Computed values

| crystal | symmetry | case | functional | remark | result |
|---|---|---|---|---|---|
| orthorhombic ZrSi2 (zirconium disilicide) | Cmcm | substitutional Au impurity at the Zr site (Au_Zr) | DFT (r2SCAN) | - | net Bader charge of gold -0.98 e; Au site moment, m(Au) 0 Bohr magnetons; relaxation volume 5.4 Å³; shortest Au-Si interatomic distance 2.35 angstrom |
| Au atom inserted into amorphous Si2N2O | - | charge 0, mean over cells | DFT (r2SCAN) | a learned potential made the glass; charge or spin leaves the guest in some cells | Bader charge on the gold (Au) atom before migration -0.39 e; total magnetic moment in the initial state of migration 1 Bohr magnetons; distance from Au to its nearest atom at the start of migration 2.19 angstrom; deformation energy of the glass, initial site of the hop 2.53 eV |
| hexagonal MoC (molybdenum monocarbide) | P-6m2 | substitutional Au impurity at the Mo site (Au_Mo) | DFT (r2SCAN) | - | net Bader charge of gold 0.05 e; Au site moment, m(Au) 0 Bohr magnetons; relaxation volume 3.3 Å³; shortest Au-C interatomic distance 2.33 angstrom; shortest Au-Mo interatomic distance 2.80 angstrom |